DFT results

compound & case & method & remark & bond length N-H [Å] & bond length N-Si [Å] & bond length N-Ti (to the adsorbate) [Å] & hydrogen-bond length from H to its acceptor (accepted from N) [Å] \\
\hline
β-Si$_3$N$_4$(0001) (6.0 NH$_2$/nm², 6.0 NH/nm²) & surface N atom (bonded to H and Si, and to Ti of the adsorbate; accepting an H bond from N; 0.1 Å above the adsorbate-free surface's top heavy atom) beside intact adsorbed TiI4, adsorbate coverage of 0.67 per nm² & r2SCAN+rVV10 & a bond of the surface opens & 1.03 & 1.75 & 1.92 & 1.92 \\